Calculated properties

1. thermal ALD Ru on Ru(0001), pulse sequence Ru(EtCp)2 → HCOOH, doses: 10 Pa for 2 s then 100 Pa for 10 s, with 5 s purges: a mean-field microkinetic model on optB88-vdW//rev-vdW-DF2 (worse than guessing on published processes) (remark: this model missed its lab check; the model has no sink for the precursor's carbon, so any that stays limits growth; no growth of Ru, with solid C favoured; that may be false, as this functional puts deposition too far uphill) net Ru atom uptake per ALD cycle at 300 °C 0.031 atoms/nm²
2. AlN(10-10), with one NH2 on each top Al and one H on each top N, surface N atom (bonded to 3 H and Al; donating an H bond to N, donating an H bond to O; 0.1 Å above the adsorbate-free surface's top heavy atom) beside reacted acetylacetone (enol) (split into C5H7O2 (with no bond to the surface) and H (on N)), coverage 1.08 per nm²: r2SCAN ΔSCF on r2SCAN+rVV10 geometries (remark: its lab check passed, but had no case like this; other products may be lower) N 1s core-level binding energy (CLBE, from the surface's pre-adsorption vacuum level, aligned to one measured peak) 404.05 eV, N 1s BE shift from the substrate signal 3.18 eV, initial-state contribution to the N 1s core-level shift relative to the substrate peak 1.87 eV, screening component of the substrate-referenced nitrogen 1s binding-energy shift 1.31 eV
3. hydroxylated m-HfO2(001) surface at a bridging OH coverage of 7.6 nm⁻², band of the antisymmetric Hf-O stretch of O bonded to three Hf (mixed with the skeletal bend at Hf bonded to Cl and four O; Hf-O stretch of O bonded to two Hf; the 2nd highest in wavenumber of 3 such; one mode per cell) at the reacting site after the step O-H* + (O)2HfCl2* → (O)3HfCl* + HCl (earlier: HfCl4 binds at O-H and loses Cl as HCl, then the grafted group loses Cl as HCl to another O-H; one surface proton had also moved), 1.1 nm² cell: r2SCAN+rVV10 (remark: the product may have lower forms; less sure, as it couples to atoms that were held) weight of the assigned motion in the band 40 %
4. ML NbOBr2 (structure type: NbOI2), at +2% strain along the metal-oxygen chain axis with the other axis held, relaxed from a polar start: GGA-PBEsol (remark: not checked against measurements) VB edge position relative to E_vac on the upper side -5.634 eV, conduction-band minimum (CBM) measured from the upper-surface vacuum level -4.674 eV
5. wurtzite GaN, Sc_{Ga}–Li_{Ga} complex, net spin 1 μB at charge -1 and 0 μB at charge -2: HSE06 (remark: such values missed their lab check) E(q = -1, R_eq of q = -2) − E(q = -1, R_eq of q = -1) 0.56 eV, mean number of phonons emitted (Huang–Rhys factor) on relaxing in charge state -1 from the charge -2 geometry 13, energy of the effective phonon mode at charge -1, 1D configuration coordinate for the -1/-2 transition 36 meV, E(q = -2, R_eq of q = -1) − E(q = -2, R_eq of q = -2) 0.77 eV, mean number of phonons emitted (Huang–Rhys factor) on relaxing in charge state -2 from the charge -1 geometry 16, energy of the effective phonon mode at charge -2, 1D configuration coordinate for the -1/-2 transition 43 meV
6. orthorhombic Si2N2O (space group Cmc21, orthorhombic), Mn_{Si} center, charge +1, spin 1, about C1 symmetry, nucleus: Mn with 1 O at 1.68 Å and 3 N at 1.75 to 1.76 Å, part of the defect and with the most spin: PBEsol on HSE06 geometries (remark: not checked against measurements) nuclear quadrupole coupling constant of ⁵⁵Mn 15.2 MHz
7. amorphous phase of In-Ga-Zn-O with 4:1:1 cation stoichiometry, O atom (bonded to 2 In and 1 Ga; 3.82 Å from the defect) at an O vacancy (charge +2; the missing O was bonded to 2 In and 1 Ga; nearest metals In at 2.0 Å, Ga at 2.1 Å, In at 2.7 Å, Zn at 3.1 Å and Ga at 3.1 Å): r²SCAN (remark: such values missed their lab check; a learned potential made the glass) ¹⁷O QCC (C_Q) 4.44 MHz, quadrupole asymmetry parameter η 0.36
8. ordered Hf0.5Zr0.5O2 (space group Pc, monoclinic), Y_{Zr}–F_{O} complex, polar orthorhombic phase, Hf and Zr in alternate (001) planes, charge -2, on the O site with 2 Zr at 2.04 to 2.16 Å and 1 Hf at 2.13 Å, atom: Zr with 6 O at 2.10 to 2.42 Å and 1 F at 2.32 Å, 2.3 Å from the defect: r²SCAN QTAIM atomic charge of Zr in the ground state 2.23 e, Zr Bader charge variation ΔQ with respect to the perfect lattice -0.44 e
9. β-Ga2O3 (space group C2/m, monoclinic), H_{i}–V_{Ga} complex, on the Ga site with 4 O neighbours at a mean 1.84 Å, net spin 2 μB at charge +2 and 1 μB at charge +1: HISS (remark: the same atoms are lower as another defect; such values missed their lab check) E(q = +2, R_eq of q = +1) − E(q = +2, R_eq of q = +2) 1.70 eV, E(q = +1, R_eq of q = +2) − E(q = +1, R_eq of q = +1) 2.85 eV
10. clean GaAs(110), Cl atom (bonded to Cl, and to Ga of the surface) of intact adsorbed Cl2, coverage 0.74 per nm²: r2SCAN+rVV10 (remark: at best metastable, as a reacted form is lower) Cl-Cl bond distance 2.28 Å, length of the Cl-Ga bond to the substrate 2.35 Å, height z (z = 0 at the top heavy atom of the adsorbate-free surface) 1.3 Å
11. hydroxylated (0001) slab of wurtzite ZnO (bridging OH: 5.6 nm⁻²), C atom (bonded to 2 H, C and S) of intact adsorbed EtSH, coverage 0.92 per nm²: HSE06 ΔSCF on r2SCAN+rVV10 geometries (remark: its lab check passed, but had no case like this; the slab has an unscreened polarization field; the slab's own field lowers the top's lines by roughly 0.2 eV against the substrate's; at best metastable, as a reacted form is lower; a bond of the surface opens) C 1s core-level binding energy (CLBE, from the surface's pre-adsorption vacuum level, aligned to one measured peak) 289.50 eV
12. surface reaction CH3CH2I_ads → C2H5_ads + I_ads on Mo(110) with 5.3 × 10¹⁴ cm⁻² of preadsorbed Br, 1.12 nm² cell: r2SCAN+rVV10//rev-vdW-DF2 (remark: the same calculation in rev-vdW-DF2 missed its lab check on clean surfaces' barriers; the layer rearranges into a higher form than its reference, and a lower one may exist) forward activation barrier from the adsorbed reactant 0.57 eV, E_a of the reverse step, with the products adsorbed apart as the reference 1.97 eV, coverage-induced shift of the transition-state energy from its clean-surface value, both relative to the gas phase 0.83 eV
13. 3C-SiC (space group F-43m, cubic), Mn_{Si} center, net spin 3 μB at charge 0 and 4 μB at charge -1: r²SCAN (remark: from an extrapolated curve; such barriers missed their lab check, and real ones can be far lower) classical barrier to hole trapping by the defect in charge state -1, from configuration-coordinate curves 1.24 eV
14. Br-substituted m-WO3(001), initially bare, with 0.9 O per nm² removed and 2 Br added for each, 1.08 nm² cell: r2SCAN+rVV10 (remark: from a provisional projection) mean ICOHP of the intact W–O back bonds before modification, for surface W bonded to 1 Br of the added atoms -6.62 eV, mean ICOHP of the intact W–O back bonds after modification, for surface W bonded to 1 added Br -6.85 eV
15. amorphous In2O3, In atom (bonded to 5 O at 2.08 to 2.23 Å), defect-free, quenched sample 7: r²SCAN (remark: such values missed their lab check, which had only other elements; a learned potential made the glass) ¹¹⁵In quadrupolar coupling constant C_Q 279 MHz, quadrupole asymmetry parameter η 0.47
16. diffusion of the Si self-interstitial along the Σ5 (310)[001] symmetric tilt grain boundary in fluorite CoSi2: r²SCAN (remark: not checked against measurements; the defect's lowest form includes an antisite, and might come apart) E_segr vs the same defect in bulk CoSi2 (<0 = bound) -1.19 eV
17. wurtzite GaN co-doped with Be (8.33% of cation sites) and Ge (8.33% of cation sites), stress-free, one quasi-random Ga40Be4Ge4N48 cell, uniform polarization reversal through the layered hexagonal structure: r2SCAN+rVV10 (remark: this method missed its lab check; real films switch at far lower fields) E_c (intrinsic, max. path slope, forward) 36.2 MV/cm, intrinsic coercive field from the maximum slope of the switching path, backward 35.8 MV/cm
18. Si(GeH3)3-H + H2O2 + NH3 in water, oxidation at the Si-H bond (cluster model of SiGe), 3 further explicit waters, etchant at 1 mol/L, its parts already together, multistep oxidation: ωB97M-V/SMD//B3LYP-D4 (remark: this method missed its lab check) G(reactant complex) − G(separated reactants) at 25 °C 26.7 kJ mol⁻¹, G(TS1) − G(separated reactants) for Si–O formation at 25 °C 65.6 kJ mol⁻¹, Gibbs free energy of the intermediate (adduct) relative to the separated reactants at 25 °C 52.2 kJ mol⁻¹, ΔG(separated reactants → product complex) at 25 °C -378.4 kJ mol⁻¹
19. Al(CH3CH(CH2)CH3)F2(ad) dissociation to AlF2(ad) + CH3CH(CH2)CH3(ad) over Ni2Al3(10-11) (Al termination): rev-vdW-DF2 (remark: this method puts whole depositions too far uphill) reaction energy for separately adsorbed reactants and products 0.30 eV
20. amorphous indium zinc oxide with an atomic In:Zn ratio of 1:2, O atom (bonded to 1 In and 3 Zn at 1.94 to 2.07 Å), defect-free, quenched sample 6: HSE06 on r2SCAN geometries (remark: such values missed their lab check; a learned potential made the glass) ¹⁷O QCC (C_Q) -2.81 MHz
21. the reaction Rh(Me-amd)(CO)2* → Rh(CH3NC(CH3)NCH2)(CO)2* + H* on Rh(111) precovered with 11.4 Al per nm², 1.57 nm² cell, Me-amd: N,N'-dimethylacetamidinate: rev-vdW-DF2 (remark: this method missed its lab check on clean surfaces' barriers; the layer has a lower arrangement that the search missed; the surface itself rearranges; the search may have missed a lower arrangement of the layer; it binds differently on the clean surface) coverage-induced shift of the transition-state energy from its clean-surface value, both relative to the gas phase 0.09 eV
22. clean Ge(001)-2×1, band of the bend of GeH bonded to three Ge (2 modes per cell) at the reacting site after the step PH3(g) → PH2* + H* (at the two atoms of one dimer (bare Ge and bare Ge)), 2.6 nm² cell: r2SCAN+rVV10 (remark: the product may have lower forms) intensity-weighted harmonic frequency ΣI_iω_i/ΣI_i 566 1/cm, ω_harm (D in place of H) 404 1/cm
23. amorphous phase of In-Ga-Zn-O with 1:3:6 cation stoichiometry, Zn atom (bonded to 4 O; 3.61 Å from the defect) at an O vacancy with one H 2.4 Å away (charge -1; as H on metal; the missing O was bonded to 2 In, 1 Ga and 1 Zn; the metals nearest to the vacant site are In at 1.7 Å, Ga at 1.9 Å, Zn at 2.3 Å, In at 2.6 Å and Zn at 3.4 Å): HSE06 on r2SCAN geometries (remark: such values missed their lab check; a learned potential made the glass; it may ionize in a larger cell; metals trap two of the electrons, and in HSE06 such forms are almost never as stable as charge +1) ⁶⁷Zn quadrupole coupling constant (C_Q) -27.5 MHz
24. initially bare tetragonal SrTiO3(001), SrO-ended, after replacing 5.0 O per nm² by 2 Cl each, 1.21 nm² cell: r2SCAN+rVV10 (remark: a rebuilt layer, which a real surface needn't reach) shift of the vacuum level from the unmodified surface, relative to the potential deep in the slab 3.44 eV
25. amorphous indium gallium oxide with an atomic In:Ga ratio of 1:5, 108 O atoms, defect-free, quenched sample 4: r²SCAN (remark: such values missed their lab check; a learned potential made the glass) average absolute nuclear quadrupole coupling constant C_Q of ¹⁷O across all sites 4.81 MHz, mean absolute ¹⁷O quadrupolar coupling constant C_Q over the 4 sites coordinated by 2 metal atoms 5.94 MHz, mean absolute ¹⁷O quadrupolar coupling constant C_Q over the 91 sites coordinated by 3 metal atoms 5.08 MHz, mean absolute ¹⁷O quadrupolar coupling constant C_Q over the 13 sites coordinated by 4 metal atoms 2.58 MHz
26. Pb-doped β-Ga2O3 (C2/m, 8.33% of Ga sites substituted, 3.2×10²¹ cm⁻³), periodic array of neutral dopants, site beside 6 O, at the undoped r2SCAN lattice, site symmetry m, no spin-orbit coupling: HSE06 on r2SCAN geometries (remark: not checked against measurements) theoretical mean height above the valence band edge of the majority-spin impurity band in the forbidden gap 2.65 eV, theoretical low-energy edge of the spin-majority impurity band (IB) in the forbidden gap, measured from the VB top 2.04 eV, theoretical height of the majority-spin in-gap dopant band top above the VB edge 2.83 eV, electron occupancy of the in-gap impurity band in the majority-spin channel 100 %, Pb site-projected character of the majority-spin impurity band (IB) within the bandgap 41 %, fraction of the majority-spin in-gap impurity band localized on the nearest neighbors of Pb 48 %
27. hexagonal La2O3, V_{La}–Ge_{La} complex, charge -1, spin 1/2, about C1 symmetry, nucleus: La with 7 O at 2.28 to 2.88 Å, 2.88 Å from the atom with the most spin: r2SCAN on HSE06 geometries (remark: this charge is never the stable one; the isotropic part lacks core polarization) ¹³⁹La isotropic hyperfine coupling constant -14.7 MHz, anisotropic ¹³⁹La hyperfine coupling constant b (A∥ = a + 2b) 0.41 MHz
28. tetragonal Ti2N (space group P42/mnm, tetragonal), Re_{Ti} center: RPBE on r2SCAN geometries (remark: not checked against measurements) defect formation energy of dissolved Re, chemical potentials fixed by bulk Re and bulk Ti 1.75 eV
29. interfacial diffusion of Al along the N-terminated Ir(111)–TiN(111) coincidence boundary, matched at 16:13 surface cells, rotated by 13.9°, TiN strained by 0.8% and 0.8%: r²SCAN (remark: this method missed its lab check; an idealized interface) solute segregation energy from the preferred site in bulk iridium (negative for binding) -0.81 eV
30. diamond cubic Si (space group Fd-3m, cubic), Cl_{i}–As_{Si} complex, net spin 0 μB at charge +2 and 1 μB at charge +1: r2SCAN + one-dimensional multiphonon theory with HSE06 coupling (remark: one charge is never the lowest (negative U); the pair isn't bound at some charges; from an extrapolated curve; such values missed their lab check badly, and real capture can be far faster) hole capture cross section by direct multiphonon emission at 300 K for the defect in charge state +1 1.4e-17 cm²
31. orthorhombic IrSi (space group Pnma, orthorhombic), MnP-type structure, axes b < a < c, in shear on (001) along [010], other stresses relaxed: GGA-PBEsol (remark: not checked against measurements) engineering shear strain at peak shear stress 12.1 %
32. interstitial H near SiO2 on Si-strained Si0.75Ge0.25(110), 4.3 Å into the amorphous SiO2 from interface 1, bonded to 1 Si at charge +1, bonded to 1 Si at charge -1: HISS (remark: one site in one model; its rebonding leaves an atom further out short of a bond; the same calculation in HSE06 missed its lab check) +1/-1 trap level above the Si0.75Ge0.25 valence band edge 0.60 eV